DFT results

r2SCAN+rVV10 run on Nb3I7Cl [P3m1, no. 156] finished: energy separation to the next valence band of the same spin = 0.64 eV